Q: What does LDA give for IrAgCuAl9 (P4mm)?
A: The DOS within ~0.4 eV of E_F is 0.337 states/eV per atom.

Q: What does PBEsol give for Ge6Si5C (P3m1) (under 5 GPa pressure)?
A: The DOS within ~0.4 eV of E_F is 0.107 states/eV per atom.

Task: estimate the WC result for Mo6PbSe4S4 (P-1) (remark: doubtful: the average over energy may be far from the value at the Fermi level itself, and can even change the other way).
Answer: DOS within ~0.4 eV of E_F 0.461 states/eV per atom

Task: estimate the r2SCAN result for Ta2WC3 (C2/m).
Answer: DOS within ~0.4 eV of E_F 0.352 states/eV per atom

Q: What does r2SCAN+rVV10 give for SnSi5C3Ge3 (P3m1) (+1% uniaxial strain along [0001])?
A: The DOS within ~0.4 eV of E_F is 0.115 states/eV per atom.

Task: estimate the PBE result for W3ReTe8 (P-6m2) (under 4.5 GPa pressure) (remark: doubtful).
Answer: DOS within ~0.4 eV of E_F 0.286 states/eV per atom

Q: What does LDA give for TiMoTe4 (P21/m) (-3% equibiaxial strain in (001))?
A: The DOS within ~0.4 eV of E_F is 0.468 states/eV per atom, the strain-induced change in total energy is 19.21 meV atom⁻¹ and the average in-plane stress (σ_xx + σ_yy)/2 (tensile > 0) is -3.939 GPa.

Q: What does GFN1-xTB (tight binding) give for TaW2MoS8 (P-6m2)?
A: The DOS within ~0.4 eV of E_F is 0.236 states/eV per atom, the polycrystalline shear modulus in the Voigt-Reuss-Hill approximation is 28.82 GPa, the aggregate Young's modulus Y (VRH) is 74.60 GPa, the C11 is 176.6 GPa, the C12 is 43.56 GPa and the C13 is 13.81 GPa.

Q: What does PBE give for MnFeNiO4 (Imma) (under 7.5 GPa pressure)?
A: The DOS within ~0.4 eV of E_F is 0.345 states/eV per atom and the largest local spin magnetic moment μ_spin is 3.082 Bohr magnetons.

Task: estimate the PBEsol result for Co3PdB2 (Fmm2) (spins alternating (100) planes).
Answer: DOS within ~0.4 eV of E_F 1.196 states/eV per atom, largest local spin magnetic moment μ_spin 0.822 Bohr magnetons and energy difference ΔE relative to the calculation started from ferromagnetic (FM) order 48.69 meV per Co atom

Q: What does r2SCAN+D3(BJ) give for TaW3S8 (Pmm2) (under 8 GPa pressure)?
A: The DOS within ~0.4 eV of E_F is 0.200 states/eV per atom.

Task: estimate the PBE result for InAgO (P-42m).
Answer: DOS within ~0.4 eV of E_F 0.210 states/eV per atom

Task: estimate the r2SCAN+rVV10 result for Mo3TaS8 (P-6m2) (same cell size and shape as Mo3VS8) (remark: doubtful).
Answer: DOS within ~0.4 eV of E_F 0.166 states/eV per atom

Q: What does PBEsol give for HfTa2Nb3C6 (Cm) (+3% equibiaxial strain in (100))?
A: The DOS within ~0.4 eV of E_F is 0.331 states/eV per atom, the strain-induced change in total energy is 35.81 meV atom⁻¹ and the average in-plane stress (σ_xx + σ_yy)/2 (tensile > 0) is 16.67 GPa.

Q: What does r2SCAN+D3(BJ) give for NbSeS (P-3m1) (same cell size and shape as MoSeS)?
A: The DOS within ~0.4 eV of E_F is 0.708 states/eV per atom.

Task: estimate the PBEsol result for La3Au4 (R-3).
Answer: DOS within ~0.4 eV of E_F 0.769 states/eV per atom

Task: estimate the PBE result for NiCr2Se4 (Fd-3m) (+1.5% uniaxial strain parallel to [001]) (remark: doubtful).
Answer: DOS within ~0.4 eV of E_F 0.552 states/eV per atom, spin polarization around the Fermi energy 56.92 %, largest local spin magnetic moment μ_spin 2.786 Bohr magnetons, strain-induced change in total energy 0.693 meV atom⁻¹ and uniaxial stress (+ tensile, − compressive) 0.889 GPa

Q: What does PBE give for L12 AlPt3?
A: The DOS within ~0.4 eV of E_F is 0.574 states/eV per atom.

Q: What does rev-vdW-DF2 give for ordered As2Se0.5S0.5 (Pc) (remark: doubtful)?
A: The DOS within ~0.4 eV of E_F is 0.368 states/eV per atom.

Q: What does PBEsol give for CrTiCN (Cm) (+1.5% equibiaxial strain in (001))?
A: The DOS within ~0.4 eV of E_F is 0.378 states/eV per atom, the largest local spin magnetic moment μ_spin is 1.799 Bohr magnetons, the strain-induced change in total energy is 7.274 meV atom⁻¹ and the average in-plane stress (σ_xx + σ_yy)/2 (tensile > 0) is 8.671 GPa.

Q: What does r2SCAN give for ordered Ta0.25Nb0.75Se2 (P2/m) (-0.75% uniaxial strain parallel to [100])?
A: The DOS within ~0.4 eV of E_F is 0.611 states/eV per atom, the strain-induced change in total energy is 0.235 meV atom⁻¹ and the uniaxial stress (+ tensile, − compressive) is -0.530 GPa.

Q: What does PBE give for MoRuN2 (Cmc21) ((001) biaxial strain, ε_∥ = +2%, ε_⊥ = 0)?
A: The DOS within ~0.4 eV of E_F is 0.658 states/eV per atom, the strain-induced change in total energy is 11.76 meV atom⁻¹ and the average in-plane stress (σ_xx + σ_yy)/2 (tensile > 0) is 8.572 GPa.

Q: What does r2SCAN give for cubic Ti2C?
A: The DOS within ~0.4 eV of E_F is 0.503 states/eV per atom.

Q: What does RPBE give for TaNbVN3 (P-6m2) (P-6m2 chemical order, 14% hetero-pairs)?
A: The DOS within ~0.4 eV of E_F is 0.146 states/eV per atom.

Task: estimate the r2SCAN result for NbWSSe3 (P3m1).
Answer: DOS within ~0.4 eV of E_F 0.396 states/eV per atom

Q: What does PBE give for CoWP (Pnma) (+1% biaxial strain in the (001) plane, other dimensions held) (remark: doubtful: the average over energy may be far from the value at the Fermi level itself, and can even change the other way)?
A: The DOS within ~0.4 eV of E_F is 0.641 states/eV per atom.

Task: estimate the LDA result for ordered ZrS1.5Te0.5 (Pmn21) ((010) biaxial strain, ε_∥ = -3%, ε_⊥ = 0).
Answer: DOS within ~0.4 eV of E_F 0.438 states/eV per atom, strain-induced change in total energy 23.08 meV atom⁻¹ and average in-plane stress (σ_xx + σ_yy)/2 (tensile > 0) -5.508 GPa

Task: estimate the PBE+D3(BJ) result for TaMoS4 (P-3m1) ((10-10) biaxial strain, ε_∥ = +1.6%, ε_⊥ = 0).
Answer: DOS within ~0.4 eV of E_F 0.317 states/eV per atom, strain-induced change in total energy 3.503 meV atom⁻¹ and average in-plane stress (σ_xx + σ_yy)/2 (tensile > 0) 2.112 GPa

Task: estimate the LDA result for Sn8C7Ge (P3m1) (remark: doubtful).
Answer: DOS within ~0.4 eV of E_F 0.152 states/eV per atom

Task: estimate the revPBE result for ordered Ta0.5Nb0.5W (Pm).
Answer: DOS within ~0.4 eV of E_F 0.711 states/eV per atom

Q: What does r2SCAN give for Ti2NbCo9 (Cmmm) (+1.2% uniaxial strain parallel to [100])?
A: The DOS within ~0.4 eV of E_F is 1.081 states/eV per atom, the strain-induced change in total energy is 1.559 meV atom⁻¹ and the uniaxial stress (+ tensile, − compressive) is 4.041 GPa.

Q: What does GFN1-xTB (tight binding) give for Si2CGe (P3m1) (-1.5% equibiaxial strain in (0001))?
A: The DOS within ~0.4 eV of E_F is 0.108 states/eV per atom, the strain-induced change in total energy is 5.442 meV atom⁻¹ and the average in-plane stress (σ_xx + σ_yy)/2 (tensile > 0) is -3.337 GPa.